Q: What does EAM (force field) give for the Zr2AuAg (110) surface [P4/mmm, #123] (6.5 Å film)?
A: The surface energy is 1.3 J/m².

Q: What does HSEsol+SOC give for BaIrIn2 [Cmcm, #63]?
A: The density of states within about 0.2 eV of the Fermi level is 0.444 states/eV per atom.

Q: What does HISS give for Ta substituting for Al in ScAlO3 perovskite [Pnma] (1 in 8)?
A: The calculated widest gap near the Fermi level is 4.564 eV, the calculated gap between filled and empty levels is 2.320 eV and the net spin moment of the cell is 2 μB.

Q: What does PBEsol give for a neutral vacancy on the Co sublattice (14-fold site) in FeCo3Al2 [P4/mmm, #123] (24-atom cell)?
A: The density of states within about 0.4 eV of the Fermi level is 0.479 states/eV per atom, the spin polarisation near the Fermi level is -8.66 %, the net spin moment of the cell is 17.8 μB and the largest spin moment on one atom is 2.783 μB.

Q: What does PBEsol give for PbFe2HfO6 [Pmn21, #31] (remark: not the ground state; doubtful; without LO-TO splitting)?
A: The highest zone-center phonon frequency is 585 cm⁻¹.

Q: What does PBEsol+DMFT give for the (010) surface of VMoO5 [Cm] (3.7 Å film)?
A: The largest lasting moment of a d shell in the paramagnet is 0.974 μB and the largest instantaneous moment of a d shell is 1.630 μB.

Task: estimate the HSE06 result for MnRhIrSi [F-43m, #216].
Answer: net magnetic moment 1.3 μB per atom

Q: What does HSE06 give for In incorporated on the Tl sublattice in Tl3TaS3Se [R3m, #160] (1 in 12)?
A: The calculated widest gap near the Fermi level is 2.819 eV and the calculated gap between filled and empty levels is 2.819 eV.

Q: What does LDA give for Ba incorporated on the K sublattice in Rb2KNbO4 [I-42m, #121] (1 in 4) (remark: doubtful: it includes the strain energy of another functional's geometry)?
A: The substitution energy is -0.3 eV.

Task: estimate the LDA result for Ge incorporated on the Sb sublattice in Sn2Sb2Se5 [P-3m1, #164] (1 in 8) (remark: doubtful: it includes the strain energy of another functional's geometry).
Answer: substitution energy 0.0 eV

Q: What does r2SCAN give for Pt3Au12Ag [P4/mmm, #123]?
A: The lattice constant a is 4.047 Å and the lattice constant c is 16.62 Å.

Q: What does TPSS give for Sb substituting for Si in a sheet of SiTe2 (1 in 8) (remark: doubtful: it includes the strain energy of another functional's geometry)?
A: The substitution energy is 0.8 eV.